DFT results

compound & symmetry & functional & theoretical lowest direct bandgap [eV] \\
\hline
KLiZn₃O₄ & Cm, monoclinic & DD-RSH-CAM & 5.122 \\